With a learned potential, on slabs that it relaxed and DFT didn't, we obtain for Rh5HgSn6 [P4/mmm] an area-weighted surface energy of the Wulff shape (MLIP-relaxed slabs, no DFT relaxation) of 0.74 J/m², a relative area of the predominant {hkl} family on the equilibrium crystal shape (ECS), from MLIP-optimized slabs without DFT reoptimization of 52 %, a flatness of the equilibrium crystal shape from slabs relaxed with a machine-learning potential rather than DFT of 1.56, an elongation of the Wulff polyhedron based on surface slabs relaxed by a machine-learned force field instead of DFT of 1 and a sphericity of the equilibrium crystal shape from slabs relaxed with a machine-learning potential rather than DFT of 0.83. With a learned potential, on slabs that it relaxed and DFT didn't, we obtain for BaLa2ZnSe5 [I4/mcm] an area-weighted surface energy of the Wulff shape (MLIP-relaxed slabs, no DFT relaxation) of 0.71 J/m², a relative area of the predominant {hkl} family on the equilibrium crystal shape (ECS), from MLIP-optimized slabs without DFT reoptimization of 41 %, a flatness of the equilibrium crystal shape from slabs relaxed with a machine-learning potential rather than DFT of 1.02, an elongation of the Wulff polyhedron based on surface slabs relaxed by a machine-learned force field instead of DFT of 1 and a sphericity of the equilibrium crystal shape from slabs relaxed with a machine-learning potential rather than DFT of 0.96. Calculations on Rb2HgSe2 [C2/m] with a learned potential, on slabs that it relaxed and DFT didn't yield an area-weighted surface energy of the Wulff shape (MLIP-relaxed slabs, no DFT relaxation) of 0.17 J/m², a relative area of the predominant {hkl} family on the equilibrium crystal shape (ECS), from MLIP-optimized slabs without DFT reoptimization of 62 %, a flatness of the equilibrium crystal shape from slabs relaxed with a machine-learning potential rather than DFT of 1.23, an elongation of the Wulff polyhedron based on surface slabs relaxed by a machine-learned force field instead of DFT of 1.02 and a sphericity of the equilibrium crystal shape from slabs relaxed with a machine-learning potential rather than DFT of 0.80. Calculations on BaHgZn3Te5 [P213] with a learned potential, on slabs that it relaxed and DFT didn't yield an area-weighted surface energy of the Wulff shape (MLIP-relaxed slabs, no DFT relaxation) of 0.40 J/m², a relative area of the predominant {hkl} family on the equilibrium crystal shape (ECS), from MLIP-optimized slabs without DFT reoptimization of 45 %, a flatness of the equilibrium crystal shape from slabs relaxed with a machine-learning potential rather than DFT of 1, an elongation of the Wulff polyhedron based on surface slabs relaxed by a machine-learned force field instead of DFT of 1 and a sphericity of the equilibrium crystal shape from slabs relaxed with a machine-learning potential rather than DFT of 0.95.